Computed values

1. AgCoF3 in R-3c, start: r²SCAN: G₀W₀@r²SCAN band gap by G0W0 from r2SCAN 3.18 eV, least direct gap within one spin by G0W0 from r2SCAN 3.21 eV, splitting of the conduction edge between the spins by G0W0 from r2SCAN 0.00 eV, splitting of the valence edge between the spins by G0W0 from r2SCAN 0.00 eV
2. Rb2CaFeF6 in No. 71, start: r²SCAN: G₀W₀@r²SCAN band gap by G0W0 from r2SCAN 4.92 eV, least direct gap within one spin by G0W0 from r2SCAN 5.21 eV, splitting of the conduction edge between the spins by G0W0 from r2SCAN 0.18 eV, splitting of the valence edge between the spins by G0W0 from r2SCAN 2.21 eV
3. tavorite-type Fe(SO4)F in No. 15, start: r²SCAN: G₀W₀@r²SCAN band gap by G0W0 from r2SCAN 4.22 eV, least direct gap within one spin by G0W0 from r2SCAN 4.24 eV, splitting of the conduction edge between the spins by G0W0 from r2SCAN 0.00 eV, splitting of the valence edge between the spins by G0W0 from r2SCAN 0.00 eV
4. SrCrO2 in No. 63, start: r²SCAN: G₀W₀@r²SCAN band gap by G0W0 from r2SCAN 2.22 eV, least direct gap within one spin by G0W0 from r2SCAN 2.25 eV, splitting of the conduction edge between the spins by G0W0 from r2SCAN 0.00 eV, splitting of the valence edge between the spins by G0W0 from r2SCAN 0.00 eV
5. NiMn2O4 in Imma, start: r²SCAN: G₀W₀@r²SCAN band gap by G0W0 from r2SCAN 1.07 eV, least direct gap within one spin by G0W0 from r2SCAN 1.20 eV, splitting of the conduction edge between the spins by G0W0 from r2SCAN 0.68 eV, splitting of the valence edge between the spins by G0W0 from r2SCAN 0.23 eV